1. Mg2GeSiO6 [Cc]: DFT (r2SCAN) calculated E_g (direct) 4.209 eV
2. face-centered cubic ruthenium metal: DFT (r2SCAN) bulk elastic modulus 335 GPa [measured: Ru (hcp, P63/mmc): bulk modulus = 320.8 GPa]
3. tricopper germanide [P-6m2], ε_biax = -1.5% in the (0001) plane: DFT-PBE (remark: doubtful) strain energy 3.811 meV per atom
4. Au3Cu3Sn2 [Amm2], +1.5% shear, axes [010] and [100]: DFT-PBEsol average nearest-neighbour interatomic distance 2.659 Å, shortest Sn–neighbor distance in the first coordination shell 2.719 Å, maximum distance from Sn to its first-shell neighbors 3.087 Å